rVV10 predicts that sodium bismuth sulfide in #141 (+2% biaxial strain in the (001) plane) has a hole mass (harmonic mean over directions) of 0.180 m_e. GGA-PBEsol gives a 2D form of cadmium oxide a work function of 4.2 eV. DFT-LDA predicts that copper indium oxide in #194 has a lowest optical phonon at the zone centre (negative if imaginary) of 36.84 cm⁻¹. WC gives ScIn2GaO6 in R3 (-2.4% uniaxial strain along [11-20]) a calculated smallest direct gap of 2.730 eV. GGA-PBEsol gives ScGaAl₂O₆ in #146 (+1.5% uniaxial strain along [0001]) a mean transverse strain of -0.293 %. GGA-PBE predicts that Li₄AgInSn₂ in #166 (-1.5% uniaxial strain along [11-20]) has a mean transverse strain of 0.601 %. rSCAN predicts that Pt₃PdGeSi₃ in #6 has a density of states within about 0.2 eV of the Fermi level of 0.234 states/eV per atom. HSE03 gives a sheet of Sn2ZnO3 an ionization energy of 5.6 eV.